Simulation summary

Task: estimate the r2SCAN result for a neutral silicon monovacancy (V_Si) in FeLaSi (P4/nmm) (24-atom cell, chemical potentials of the pure elements).
Answer: formation enthalpy 4.25 eV

Task: estimate the r2SCAN result for a neutral Ga-on-In antisite (site 2 of 4) in In4GaAlP6 (P1) (36-atom cell, from the pure elements) (remark: doubtful: it includes the strain energy of another functional's geometry).
Answer: formation enthalpy -0.29 eV

Q: What does PET-MAD-S 1.6 (machine-learned potential) give for a neutral In-on-Ga antisite in In2Ga2Al3P7 (I-4m2) (28-atom cell, from the pure elements)?
A: The formation enthalpy is 0.37 eV.

Task: estimate the LDA result for a neutral oxygen monovacancy (V_O) (site 2 of 6) in Zn₂MgO₃ (P3m1) (36-atom cell, chemical potentials of the pure elements) (remark: doubtful: it includes the strain energy of another functional's geometry).
Answer: formation enthalpy 4.83 eV

Task: estimate the PBE result for a neutral gallium monovacancy (V_Ga) (site 1 of 2) in Ga₂In₃PAs₄ (Cm) (30-atom cell, chemical potentials of the pure elements).
Answer: formation enthalpy 3.16 eV

Task: estimate the PET-OMat-S (machine-learned potential) result for a neutral tin monovacancy (V_Sn) in GeSi₂C₂Sn (P3m1) (24-atom cell, chemical potentials of the pure elements).
Answer: formation enthalpy 3.55 eV

Task: estimate the PBEsol result for a neutral titanium-on-niobium antisite (Ti_Nb) in Ti₃NbSi₄ (Pmmm) (biaxially strained by +1% in the (001) plane (ordered-cell indices), supercell of 32 atoms, chemical potentials of the pure elements).
Answer: formation enthalpy -0.33 eV

Q: What does optB88-vdW give for a neutral Rb vacancy in RbAu3O2 (P-3m1) (36-atom cell, from the pure elements) (remark: doubtful: it includes the strain energy of another functional's geometry)?
A: The formation enthalpy is 3.43 eV.

Task: estimate the PBEsol result for a neutral As vacancy (site 5 of 5) in In2Ga8As5Sb5 (P1) (40-atom cell, from the pure elements) (remark: doubtful).
Answer: formation enthalpy 2.07 eV

Q: What does LDA give for a neutral silicon monovacancy (V_Si) (site 5 of 5) in NiCo₄Si₁₀ (P-1) (30-atom cell, chemical potentials of the pure elements) (remark: doubtful: it includes the strain energy of another functional's geometry)?
A: The formation enthalpy is 2.78 eV.

Task: estimate the PBEsol result for a neutral ruthenium-on-aluminum antisite (Ru_Al) in AlRu (P4/mmm) (biaxially strained by -2.4% in the (001) plane, supercell of 32 atoms, aluminum-rich).
Answer: formation enthalpy 3.63 eV

Task: estimate the LDA result for a neutral nitrogen monovacancy (V_N) (site 5 of 6) in Ga₅InN₆ (P3m1) (36-atom cell, chemical potentials of the pure elements) (remark: doubtful: it includes the strain energy of another functional's geometry).
Answer: formation enthalpy 4.10 eV

Task: estimate the PBE+D3(BJ) result for a neutral zirconium monovacancy (V_Zr) in ZrHfS₃Te (P3m1) (24-atom cell, chemical potentials of the pure elements).
Answer: formation enthalpy 4.87 eV

Task: estimate the r²SCAN+D3(BJ)-ATM result for neutral interstitial zirconium (Zrᵢ) in ZrHf₂Se₆ (R-3) (36-atom cell, chemical potentials of the pure elements) (remark: doubtful: it includes the strain energy of another functional's geometry).
Answer: formation enthalpy -1.18 eV

Q: What does MACE-MPA-0 (machine-learned potential) give for a neutral lithium monovacancy (V_Li) (site 1 of 3) in TaLi₅O₅ (C2/m) (33-atom cell, chemical potentials of the pure elements)?
A: The formation enthalpy is 3.56 eV.

Task: estimate the PBEsol result for a neutral bromine monovacancy (V_Br) (6-fold site) in LiCsBr₂ (P4/nmm) (32-atom cell, chemical potentials of the pure elements) (remark: doubtful: it includes the strain energy of another functional's geometry).
Answer: formation enthalpy 4.18 eV

Q: What does PBE give for neutral interstitial oxygen (Oᵢ) in tetragonal rutile-type SnO₂ (biaxially strained by +3% in the (001) plane, supercell of 24 atoms, oxygen-rich)?
A: The formation enthalpy is 2.30 eV.

Task: estimate the PBEsol result for a neutral sulfur-on-silver antisite (S_Ag) in AgNa₃S₂ (Ibam) (24-atom cell, chemical potentials of the pure elements).
Answer: formation enthalpy 1.16 eV

Task: estimate the r2SCAN result for a neutral iridium monovacancy (V_Ir) (site 4 of 6) in Ir₆MoTi₅ (Pm) (24-atom cell, chemical potentials of the pure elements).
Answer: formation enthalpy 2.32 eV

Task: estimate the PBEsol result for a neutral Cu vacancy in NiCuSi (F-43m) (24-atom cell, from the pure elements).
Answer: formation enthalpy -0.65 eV

Q: What does PET-OMAD-S (machine-learned potential) give for neutral interstitial phosphorus (Pᵢ) in GaAlP₂ (P4/mmm) (32-atom cell, chemical potentials of the pure elements)?
A: The formation enthalpy is 1.18 eV.

Task: estimate the SCAN result for a neutral nitrogen interstitial (Nᵢ) in PtRu (P-6m2) (36-atom host supercell, Pt-rich regime) (remark: doubtful: it includes the strain energy of another functional's geometry).
Answer: formation enthalpy 0.56 eV

Q: What does PET-OMat-S+D3(BJ) (machine-learned potential) give for a neutral molybdenum monovacancy (V_Mo) (site 3 of 3) in Mo₃WS₈ (Pmm2) (24-atom cell, chemical potentials of the pure elements)?
A: The formation enthalpy is 6.67 eV.

Task: estimate the r2SCAN result for neutral interstitial nitrogen (Nᵢ) in cubic ZrN (32-atom host supercell, N-rich regime).
Answer: formation enthalpy 2.61 eV

Task: estimate the PBEsol result for a neutral aluminum monovacancy (V_Al) in tetragonal AlPt₃ (P4/mbm) (32-atom host supercell, Pt-rich regime).
Answer: formation enthalpy 1.08 eV

Q: What does r2SCAN give for a neutral O vacancy (site 2 of 6) in Ba2SrTi3O9 (P4mm) (30-atom cell, from the pure elements) (remark: doubtful: it includes the strain energy of another functional's geometry)?
A: The formation enthalpy is 5.76 eV.

Q: What does PET-OMat-S+D3(BJ) (machine-learned potential) give for a neutral H interstitial in trigonal Se (P3121) (under +3% of biaxial strain in the (0001) plane, 27-atom cell, from the pure elements)?
A: The formation enthalpy is 0.69 eV.

Task: estimate the PBE result for neutral interstitial selenium (Seᵢ) in ZnMgSe₂ (R-3m) (28-atom cell, chemical potentials of the pure elements) (remark: doubtful: it includes the strain energy of another functional's geometry).
Answer: formation enthalpy 1.91 eV

Q: What does PET-OMat-S (machine-learned potential) give for a neutral scandium monovacancy (V_Sc) in AlScN₂ (P4/mmm) (64-atom cell, chemical potentials of the pure elements)?
A: The formation enthalpy is 8.67 eV.

Task: estimate the SevenNet-l3i5 (machine-learned potential) result for a neutral Ti-on-Hf antisite (site 2 of 3) in Hf3Ti3N4O6 (Cm) (48-atom cell, from the pure elements).
Answer: formation enthalpy 0.99 eV

Task: estimate the r²SCAN+D3(BJ) result for a neutral hydrogen interstitial (Hᵢ) in SnSSe (I4₁md) (24-atom cell, chemical potentials of the pure elements) (remark: doubtful: it includes the strain energy of another functional's geometry).
Answer: formation enthalpy 0.57 eV

Task: estimate the PBE result for a neutral germanium monovacancy (V_Ge) (site 8 of 9) in SnGe₉Si₆ (P3m1) (48-atom cell, chemical potentials of the pure elements) (remark: doubtful).
Answer: formation enthalpy 2.78 eV